Formula  Space group  System  Method  Remark  Result
an extra H atom in amorphous Ti47N33O20  -  mean over cells, without zero-point energy  RPBE on rescaled r2SCAN geometries  not checked against measurements; for H in metallic glasses such barriers are mostly above the measured ones; a learned potential made the glass  Ea for permeation from H2(g) per atom 1.31 eV; diffusion activation energy 1.62 eV
amorphous InGaZnO_x (In/Ga/Zn molar ratio 5/1/6)  -  O atom (bonded to 2 In and 2 Zn; to 2 In and 1 Zn without the defect; 2.79 Å from the defect) at an O vacancy (charge 0; the missing O was bonded to 2 In and 2 Zn; nearest metals In at 1.7 Å, Zn at 1.7 Å, In at 2.4 Å, Zn at 2.7 Å and Zn at 3.1 Å)  DFT-r2SCAN  not checked against measurements; a learned potential made the glass; with the core hole its sign may differ  O 1s binding energy shift in the initial-state approximation, relative to the O mean in the pristine film -0.18 eV; O 1s BE shift (initial state only, same atom, defective minus pristine) 0.19 eV
otherwise H-covered Ge(110)  -  reaction GeH3SiH3(g) → GeH2SiH3* + H* (dissociative adsorption) at two bonded surface atoms (bare Ge and bare Ge), 1.36 nm² cell  RPBE//r2SCAN+rVV10  not checked against measurements  pre-reaction adsorption energy, negative when bound 0.22 eV; overall reaction energy, from the separated reactants to the product -0.80 eV
CH3CH2I adsorbate on the Ru(0001) slab with a pre-existing adlayer of 1.9 Cp rings/nm²  -  supercell area of 1.59 nm²  rev-vdW-DF2  -  smallest bond length between I of the adsorbate and Ru of the surface 2.71 Å; r_max(C–H), adsorbate-internal bonds 1.11 Å; r(C–C) within the adsorbate 1.50 Å; carbon–iodine bond length in the adsorbate 2.33 Å
fcc Rh(111) / Ti-terminated C49 TiSi2(010) junction  -  sequence from the lowest layer up, 12:6 near-coincidence of surface cells, strains within 1.8%, 14° rotation between one crystal's close-packed rows and the next's  DFT-PBEsol  the same calculation in r2SCAN missed its lab check; an idealized interface  work of adhesion between the lower Rh and the upper TiSi2 4.51 J/m^2
monoclinic zirconium dioxide  #14  Ga_{Zr} center, charge 0, spin 1/2, about C1 symmetry, nucleus: Ga with 6 O at 1.91 to 2.16 Å, part of the defect, 2.16 Å from the atom with the most spin  PBEsol on HSE06 geometries  a lower, rearranged state exists  ⁶⁹Ga quadrupolar coupling constant CQ 20.1 MHz; integrated spin magnetization in the atom's Voronoi volume -0.006 electrons
a Si vacancy near the interface of nitrided SiO2 on the polar faces of 4H-SiC  -  3.2 Å into the 4H-SiC from interface 1, the Si face, (0001), of 4H-SiC against nitrided SiO2, at a site bonded to 4 C, Fermi level at the VBM of 4H-SiC, against Si  DFT-HSE06  one site in one model; the defect moves or rebonds away from this site; a broken-symmetry spin state; not checked against measurements  defect formation energy in charge state 0 6.81 eV
oxygen interstitial close to the amorphous ZrO2/amorphous Al2O3 interface  -  d = 3.2 Å from interface 2 into a-ZrO2, bonding: 2 O (q = +2), 3 Zr (q = -2)  DFT-r2SCAN  one site in one model; the glass itself may hold the carrier; the same calculation in HSE06 missed its lab check  +1/0 CTL referenced to the VBM of amorphous ZrO2 0.50 eV
complex formed between RuH2(PF3)4 and NH2 prior to the gas-phase abstraction yielding RuH(PF3)4 and NH3  -  multiplicity = 2  PBE0-D3(BJ)//ωB97X-D3(BJ)  not checked against measurements  relative enthalpy at 298 K (vs. separated reactants) -10.4 kJ mol⁻¹
interstitial H near the interface of amorphous Al2O3 on ZnO(11-20)  -  d = 2.7 Å from interface 1 into a-Al2O3, bonding: 1 O (q = +1), 2 Al (q = -1)  DFT-r2SCAN  one site in one model; shallow levels aren't counted  sole stable charge state within the ZnO band gap 1 e
ruthenium aluminide  #221  randomly distributed Ta_Al substitutional defects, 6% of Al sites, equivalent to 2.8 per 100 total lattice sites  DFT-PBEsol  -  typical dNN(Ta–Ta) 4.71 Å; typical shortest Ta–Al distance for each Ta atom 2.97 Å; typical shortest Ta–Ru distance for each Ta atom 2.60 Å; typical dNN(Al–Al) 2.96 Å; typical shortest Al–Ru distance for each Al atom 2.57 Å; typical dNN(Ru–Ru) 2.96 Å
Pd2Al3  P-3m1  cleavage on the (11-20) plane, D513 structure, cut between atomic planes 2.11 Å apart, with Pd and Al outermost on both sides  DFT-r2SCAN  not checked against measurements  relaxed cleavage energy (sum over both faces, 1×1 cell) 3.02 J/m^2; unrelaxed cleavage energy (total for both faces) 3.11 J/m^2; peak tensile stress in unrelaxed cleavage 20.6 GPa; separation δ at maximum traction 0.6 Å; unrelaxed cleavage energy per broken bond 0.46 eV
zinc-blende Si0.5Ge0.5  -  Nb_{Si} center, an ordered alloy, charge 0, spin 1/2, about D2d symmetry  PBEsol on HSE06 geometries  -  net spin magnetization summed over all Ge sites 0.13 electrons; net spin magnetization summed over all Nb sites 0.78 electrons; net spin magnetization summed over all Si sites 0.10 electrons
dissociation of adsorbed CH3OH into adsorbed CH2OH and H on CO-precovered Ir(111) (3.9 CO per nm²)  -  supercell area of 1.03 nm²  harmonic transition-state theory on RPBE//rev-vdW-DF2  any barrier to entering the layer is left out  decadic logarithm of the reactive sticking coefficient at 300 °C in the absence of blocking by the layer -14.8
hydroxylated wurtzite ZnO(0001), with 5.6 bridging OH per nm²  -  C atom (in C9H21O3Ti; bonded to H, O and 2 C; C-O 1.43 Å, C-C 1.52 Å) of the adsorbed product of the step O-H* + Ti(OiPr)4 → O-Ti(OiPr)3* + iPrOH, coverage 0.92 per nm²  HSE06 ΔSCF on r2SCAN+rVV10 geometries  not checked against measurements; the slab has an unscreened polarization field; the product may have lower forms  core-level C 1s binding-energy shift (relative to C bonded to H, O and 2 C in gaseous Ti(OiPr)4) -2.32 eV
Si(100)-(2×1), with one H on each dimer atom  -  band of the antisymmetric stretch of H bonded to Ru and Si (one mode per cell) at the reacting site after the step Si-H* + Ru(EtCp)(dmpd) → Si-Ru(EtCp)* + Hdmpd (dmpd = 2,4-dimethylpentadienyl), 1.2 nm² cell  DFT-PBEsol  not checked against measurements; the product may have lower forms  IR intensity per cell with the field normal to the surface 4.5 km/mol
wurtzite GaN  P63mc  B on Ga's site next to Mn on Ga's site, charge +2, Cs symmetry, local vibrational mode: the 7th highest of 8 found about its light atoms, in a phonon gap  DFT-r2SCAN  its lab check passed, but had no case like this  harmonic wavenumber 429 cm^-1; harmonic vibrational frequency with the defect's ¹¹B replaced by ¹⁰B 433 cm^-1
F-terminated α-Al2O3(0001) (10.2 F/nm²)  -  reaction Al* + 3 F* + Si(CH3)3(OCH3)(g) → Al vacancy + AlF2(OCH3)(g) + SiF(CH3)3(g) at a top Al atom (originally bonded to 3 F and 3 O), 1.37 nm² cell of a rebuilt version of the surface  HSE06-D3(BJ)//r2SCAN+rVV10  r2SCAN+rVV10 missed its lab check on which materials etch; the surface has many rebuilt forms, and lower ones may exist  overall reaction energy per atom removed 4.51 eV
oxygen interstitial close to the amorphous Al2O3/amorphous InGaZnO4 interface  -  in the amorphous InGaZnO4 layer, 3.0 Å away from interface 2, 0 state bound to 1 In + 1 O + 1 Zn, -2 state to 1 Al + 2 In + 1 Zn  DFT-HSE06  one site in one model; a metastable level; the glass itself may hold the carrier; not converged with the cell's size; its depth differs with its charge; this method missed its lab check  0/-1 CTL referenced to the VBM of amorphous InGaZnO4 1.83 eV; (0/-1) charge transition level below the CBM of amorphous InGaZnO4 0.80 eV; 0/-1 CTL referenced to the VBM of amorphous Al2O3 1.73 eV; (0/-1) charge transition level below the CBM of amorphous Al2O3 3.71 eV
indium interstitial close to the amorphous Al2O3/amorphous InGaZn4O7 interface  -  amorphous InGaZn4O7 layer, 0.7 Å away from interface 2, bonded to 5 oxygen atom(s) when the charge is +3 and 5 when it is +1  DFT-r2SCAN  one site in one model; shallow levels aren't counted; includes a wider rearrangement of the stack; the defect moves or rebonds away from this site  Fermi-level-independent charge state in the band gap of amorphous InGaZn4O7 3 e
8-formula-unit SrZrO3 perovskite supercell with 1 Cd substituted for Sr  -  σ = 0, SG Pm, apc ≤ bpc ≤ cpc  r2SCAN+rVV10  not checked against measurements  a-axis lattice constant 4.075 Å; unit cell parameter b 4.088 Å; c 4.093 Å; volume per f.u. 68.17 Å³; mean interoctahedral B–X–B bond angle 153.7 degrees; largest deviation of α, β or γ from 90° 0.3 degrees
indium(III) arsenide  #216  tensile loading in the [221] direction, uniaxial stress state  RPBE  -  true axial stress σt under 1% tensile strain 0.71 GPa; true axial stress σt under 2.5% tensile strain 1.71 GPa; true axial stress σt under 5% tensile strain 3.26 GPa; true axial stress σt under 7.5% tensile strain 4.60 GPa; true axial stress σt under 10% tensile strain 5.73 GPa; true axial stress σt under 12.5% tensile strain 6.60 GPa
reaction SiH3N(CH3)2* → SiH2N(CH3)2* + H* on Si-terminated MnP-type RhSi(011) (axes b < a < c) precovered with 3.8 PF3 per nm²  -  supercell area of 1.58 nm²  harmonic transition-state theory on r2SCAN+rVV10//rev-vdW-DF2  the same calculation in rev-vdW-DF2 missed its lab check on clean surfaces' barriers; the layer rearranges into a higher form than its reference, and a lower one may exist; an adsorbed state may be short-lived; it may split as it lands; may be too fast, as any rise to the separated fragments isn't counted  log₁₀ of the forward rate constant kf (s⁻¹) at 200 °C 12.8; log₁₀ of the forward rate constant kf (s⁻¹) at 300 °C 12.9; log₁₀ of the forward rate constant kf (s⁻¹) at 400 °C 12.9
gas-phase reaction LaCl3(C5H5N) → LaCl3 + C5H5N  -  py: pyridine  ωB97M-V//ωB97X-D3(BJ)  not checked against measurements  0 K bond dissociation energy 1.38 eV
amorphous hydrogenated silicon with 10 at.% hydrogen content (simulated as H12Si108)  -  reaction Si-H + HCl → Si-Cl + H2 of one molecule with one Si-H bond, cleaving one typical 1.5 Å bond, attacked Si center with r_Si–H = 1.50 Å and r_Si–Si = 2.38/2.39/2.41 Å, leaving H coordinated by 1 Si  r2SCAN+rVV10  barely checked against measurements; a learned potential made the glass; probably about 0.2 eV too low, to judge by coupled cluster on molecules  activation energy relative to the molecule's lowest-energy state next to the bond 0.43 eV
gaseous Zn(SMe)2  -  name: bis(methanethiolato)zinc  G0W0@ωB97X-D3(BJ)//ωB97X-D3(BJ)  not checked against measurements  binding energy of occupied level 8, counted from the highest, with levels of like energy grouped 17.1 eV; binding energy of occupied level 9, counted from the highest, with levels of like energy grouped 17.5 eV; binding energy of occupied level 10, counted from the highest, with levels of like energy grouped 20.0 eV; binding energy of occupied level 11, counted from the highest, with levels of like energy grouped 20.5 eV; binding energy of occupied level 12, counted from the highest, with levels of like energy grouped 24.0 eV
rutile SnO2, clean (110) surface  -  ordered monolayer of the carboxylic acid C13H23F3O2 (R-COOH → RCOO* + H*, R = 12,12,12-trifluorododecyl, H* on a surface anion), Γ = 4.66 molecules nm⁻², 2/cell  rev-vdW-DF2  this kind of calculation missed its lab check; sensitive to the slab's thickness; such changes were mostly too negative; not every molecule is bonded to the surface; protons moved, so the layer isn't quite the equation's product  coating-induced vacuum level shift without band bending -0.35 eV
the aqueous oxidation of the Si-Si bond of SiH2(NH2)-SiH3 (a cluster model of silicon-rich nitride) by H2O2  -  3 further explicit waters, etchant at 1 mol/L, multistep oxidation  DLPNO-CCSD(T)/CBS//B3LYP-D4 plus ωB97M-V/SMD solvation  this method missed its lab check; the change with temperature is unreliable; probably overstates the barrier, as another protonated group would leave first  log₁₀(k_TST/s⁻¹) per bond (80 °C, [etchant] = 1 M) 1.0
the gas-phase protolysis WF6 + CH3C(O)OH → W(CH3C(O)O)F5 + HF  -  -  ωB97M-V//ωB97X-D3(BJ) (ωB97X-V for some structures)  this method missed its lab check on activation energies  ΔH‡ (298 K, singlet path, vs. separated reactants) 47.5 kJ mol⁻¹
amorphous InGaZnO_x (In/Ga/Zn molar ratio 3/2/1)  -  In atom (bonded to 6 O; 3.17 Å from the defect) at an O vacancy (charge 0; the missing O was bonded to 2 In, 1 Ga and 1 Zn; nearest metals Zn at 1.5 Å, Ga at 1.7 Å, In at 2.2 Å, In at 2.7 Å and In at 3.2 Å)  LAK on r2SCAN geometries  such values missed their lab check, which had only other elements; a learned potential made the glass; the sign means little, as η is near 1  ¹¹⁵In quadrupolar coupling constant C_Q 275 MHz
surface reaction BH3_ads → BH2_ads + H_ads on Rh(211) with 10.3 × 10¹⁴ cm⁻² of preadsorbed B  -  supercell area of 1.07 nm²  rev-vdW-DF2  -  B–H distance in the transition state, breaking bond 1.61 Å; transition-state imaginary-mode wavenumber with immobile slab atoms, sign dropped 394 cm^-1; Bader charge on the adsorbate in the transition state (net) -0.12 e; zero-point energy contribution to the forward activation barrier -0.06 eV
elementary step SiBr2CH3* → SiBrCH3* + Br* on Si-terminated MoSi2(10-11) (hexagonal phase)  -  -  rev-vdW-DF2  not checked against measurements; the surface itself rearranges  reaction energy E_rxn, non-interacting separate adsorbates -0.86 eV